First-principles data

monoclinic Au1 P3 Si2 Sr1 (space group P21/m) was studied in HISS, where its isotropic aggregate VS equals 2.062 km/s and its elastic-constant Debye temperature TD equals 244.1 K. monoclinic Co1 Mg2 O6 Sr3 (space group C2) was studied in rigid-ion Morse (force field), where its isotropic aggregate VS equals 2.302 km/s and its elastic-constant Debye temperature TD equals 308.6 K.